Q: What does r²SCAN give for Cu₂AlInO₄ in R3̄m?
A: The me* is 0.68 mₑ.